{"formula": "amorphous SiO2 with 4.1 OH per nm²", "case": "band of the C-C stretch of CH3 bonded to C (mixed with the C-C stretch of CH2 bonded to C and Si; one mode per cell) at the reacting site after the step O-H* + O-Si(nPr)Cl2* → (O)2Si(nPr)Cl* + HCl (earlier: Si(nPr)Cl3 binds at O-H and loses Cl as HCl), 1.5 nm² cell", "xc": "rev-vdW-DF2", "remark": "such values missed their lab check in r2SCAN+rVV10; one small patch, and a learned potential made the glass; the product may have lower forms", "ν̃_harm [1/cm]": 1024}